formula	space group	case	functional	remark	result
TiPd2Cu	#139	cell parameters taken from HfPd2Cu	DFT-PBEsol	-	ρλ product along [001] 10.79 10⁻¹⁶ Ω m²
cubic spinel MgV2O4	-	under biaxial strain of +3% in the (001) plane, other dimensions fixed	r²SCAN+D3(BJ)-ATM	not the ground state	theoretical E_g 0.00 eV
K5H4F	R-3m	-	r²SCAN0	-	theoretical min. direct gap 5.737 eV
CaAuC2	#38	-	vdW-DF3-opt1	-	atomic volume 14.6 Å³/atom
ScZnRhO4	#74	under biaxial strain of -0.75% in the (100) plane	DFT-PBEsol	doubtful	ε_∞ (isotropic average) 6.173; directionally averaged long-wavelength refractive index 2.485
MgAg2SiS4	#82	-	DFT-PBEsol	-	lowest zone-center optical phonon frequency (negative if imaginary) 30.84 cm-1; ε_∞ (isotropic average) 6.136; directionally averaged long-wavelength refractive index 2.477; extraordinary minus ordinary refractive index -0.074
AgNa2BiBr6	#146	cell parameters taken from KNa2BiBr6	DFT-HSE06	-	theoretical min. direct gap 3.741 eV
Ga4P3As	Pmm2	-	GFN1-xTB (tight binding)	without LO-TO splitting	highest Γ-point phonon frequency 332 cm-1